Computed values

We ran LDA on H1 Li1 Pd2 (Fd-3m, no. 227) and found that its volume per atom is 14.3 Å^3/atom.

We ran PBEsol on scheelite YNbO4 and found that its lowest optical phonon frequency at Γ (imaginary shown as negative) is 102.1 cm⁻¹, its orientationally averaged electronic relative permittivity εr,∞ is 4.862, its isotropically averaged refractive index n(λ → ∞) is 2.205 and its Δn (ne − no) is -0.065.

When Br4 Cd1 Zn1 (P222_1, no. 17) is calculated with r²SCAN+D3(BJ)-ATM (remark: doubtful: it includes the strain energy of another functional's geometry), the ΔHf is -1.18 eV per atom.

We ran PET-OMat-S (machine-learned potential) on S2 Sn1 (Pa-3, no. 205) and found that its volume per atom is 26.7 Å^3/atom.

When Al2 Fe1 Rh3 (P4/mmm, no. 123) is calculated with optPBE-vdW, the magnetization M is 0.68 μB per atom.

When Ag1 Cu1 F6 (R-3, no. 148) (+2.4% biaxial strain in the (11-20) plane, other dimensions held) is calculated with PBEsol, the largest local spin magnetic moment μ_spin is 0.558 Bohr magnetons and the half-trace of the in-plane stress tensor (compression negative) is 1.986 GPa.

We ran r²SCAN on SnGeSi6 (P-42m) (+2.4% biaxial strain in the (001) plane, other dimensions held) and found that its lowest optical phonon frequency at Γ (imaginary shown as negative) is 97.90 cm⁻¹.

We ran WC on Mn2RuC6P6 (P-31m) (remark: not the ground state) and found that its calculated E_gap is 0.00 eV.

When Ag2 Au1 La2 Pd4 Pt3 (Pm, no. 6) is calculated with r²SCAN, the N(E) within ~0.4 eV of EF is 0.588 states/eV per atom, the highest Γ-point phonon frequency of the simulation cell is 250.2 cm⁻¹ and the mixing energy relative to LaPd2Pt2Ag and LaPd2Au2Ag in the Imm2 structure is 2.405 meV atom⁻¹.

We ran PBEsol on Ca1 S3 Sn1 (Pnma, no. 62) and found that its calculated E_gap is 0.86 eV. Measurements on Ca1 S3 Sn1 (orthorhombic, Pnma) find a band gap of 1.72 eV (film).

When Co2MnIn (Fm-3m) is calculated with LDA, the volume per atom is 12.3 Å^3/atom.

When Cl1 F4 N1 O1 (I4cm, no. 108) (at 1.5 GPa) is calculated with HSE06+D3 (remark: without LO-TO splitting), the ω_max(Γ) is 2443 cm⁻¹.

When Ge4 N8 Pb1 Si1 (R3m, no. 160) is calculated with PBEsol (remark: doubtful: two programs disagree under PBEsol), the ΔHf is 0.08 eV per atom.

When Ca1 Cu1 Ga1 La1 (F-43m, no. 216) is calculated with PBEsol, the elastic stiffness coefficient c44 is 33.60 GPa, the ν (Hill average) is 0.287, the aggregate compressional wave velocity VP is 3.999 km s⁻¹, the vt (polycrystal) is 2.184 km s⁻¹ and the Debye characteristic temperature from elastic data is 253.1 K.

When Ir1 Ni1 W6 (Pm-3, no. 200) is calculated with LDA, the N(E) within ~0.2 eV of EF is 1.150 states/eV per atom.

When Hf1 N1 Nb2 (P4/nmm, no. 129) is calculated with PBEsol, the Hill shear modulus is 64.80 GPa, the Young's modulus E in the Hill approximation is 176.3 GPa, the elastic stiffness coefficient c11 is 290.0 GPa, the elastic stiffness coefficient c12 is 166.7 GPa, the elastic stiffness coefficient c13 is 163.3 GPa and the elastic stiffness coefficient c33 is 327.7 GPa.

When cubic CaZrO3 is calculated with r²SCAN (remark: without LO-TO splitting), the ω_max(Γ) is 609 cm⁻¹.

We ran M06-SX on Al1 Na1 O2 (I-42d, no. 122) and found that its calculated minimum direct band gap is 6.473 eV.

We ran PBEsol on Be2 Hg1 Se4 Zn1 (Cm, no. 8) and found that its volume per atom is 20.9 Å^3/atom.

We ran SCAN+rVV10 on Gd1 In1 Ni4 (F-43m, no. 216) and found that its N(E) within ~0.2 eV of EF is 0.655 states/eV per atom, its spin polarisation in the vicinity of the Fermi level is 16.25 % and its largest local spin magnetic moment μ_spin is 6.937 Bohr magnetons.

We ran r²SCAN on Ca1 Pt2 Sc1 Ti1 (I-4m2, no. 119) and found that its volume per atom is 21.2 Å^3/atom.

We ran LDA on Ag2 Hg1 Si1 Te4 (I-42m, no. 121) and found that its elastic stiffness coefficient c44 is 22.58 GPa, its highest Γ-point phonon frequency of the simulation cell is 343.0 cm⁻¹, its ν (Hill average) is 0.365, its aggregate compressional wave velocity VP is 3.345 km s⁻¹, its vt (polycrystal) is 1.540 km s⁻¹ and its Debye characteristic temperature from elastic data is 166.0 K.

When N1 Sn2 Zn1 (P6_3/mmc, no. 194) (on the lattice of Ti2ZnN) is calculated with r²SCAN (remark: without LO-TO splitting), the ω_max(Γ) is 372 cm⁻¹.

We ran r²SCAN on Br1 Cl1 P2 Sr4 (P2/m, no. 10) and found that its lattice parameter a is 7.692 Å, its lattice constant b is 4.448 Å, its lattice parameter c is 7.704 Å, its ρ is 3.527 g/cm^3, its avg. NN distance rNN is 3.069 Å and its β angle of the conventional unit cell is 109.5 °.

When Ba1 Mo2 O4 (Imma, no. 74) is calculated with r²SCAN (remark: without LO-TO splitting), the ω_max(Γ) is 583 cm⁻¹.

We ran PBEsol on Na1 O2 Tb1 (I4_1/amd, no. 141) (+1% biaxial strain in the (001) plane, other dimensions held) and found that its avg. NN distance rNN is 2.295 Å, its distance from sodium to the closest atom in its first coordination shell is 2.342 Å and its maximum first-shell Na–neighbour separation r_max is 2.342 Å.

When SrCaAg4S4 (C2/m) is calculated with r²SCAN, the volume per atom is 21.5 Å^3/atom.

When Ti2Ag5Au (Cmmm) is calculated with SevenNet-l3i5 (machine-learned potential), the Hill shear modulus is 34.55 GPa, the Young's modulus E in the Hill approximation is 94.25 GPa, the highest Γ-point phonon frequency of the simulation cell is 193.8 cm⁻¹, the ν (Hill average) is 0.364, the aggregate compressional wave velocity VP is 4.057 km s⁻¹ and the vt (polycrystal) is 1.877 km s⁻¹.

We ran HSE06 on Ga1 Ni1 Pt1 Zr1 (P-6m2, no. 187) and found that its N(E) within ~0.2 eV of EF is 0.412 states/eV per atom.

We ran RS-DDH on O6 S1 Sb2 (C2/c, no. 15) and found that its calculated minimum direct band gap is 5.309 eV.

We ran AM05 on F1 La1 S1 (R-3m, no. 166) and found that its calculated minimum direct band gap is 3.034 eV. In the lab, F1 La1 S1 (tetragonal, PbFCl type, P4/nmm) shows an optical gap of 3.0 eV (diffuse reflectance).

When Cd1 Pb1 Se2 (R3m, no. 160) is calculated with B1WC, the calculated minimum direct band gap is 2.013 eV.